Computed values

With DFT-LDA, we obtain for a (1 0 0)-oriented InSc₂YN₄ surface (I4̄m2) (t_film = 4.6 Å) an electron affinity χ of 2.6 eV.
Calculations on W₂S₃Se (Pm) with PBE+D3(BJ) yield a calculated lowest direct bandgap of 1.536 eV.